Computed values

## ScAlN2(010) (Pmc2_1) [wurtzite (10-10)] with a SnO2(100) (P4_2/mnm) overlayer
r²SCAN+rVV10 with HSE06 band edges results
valence offset (film less substrate): -1.47 eV
conduction offset (film less substrate): -2.83 eV